Calculated properties

DFT-r2SCAN run on cubic Y2O3, Hf(Y)-Al(Y) pair, charge -1, C1 symmetry, atom: the defect's Al, with 2 O as neighbours finished: O-Al-O angle = 111 degrees